First-principles data

half-Heusler TiIrSb (space group F-43m) by AK13 -> hole mass (harmonic mean over directions) 0.566 m_e
Ba3Zn3AsP2H3 (space group R3) by DFT-PBEsol -> formation energy -0.75 eV per atom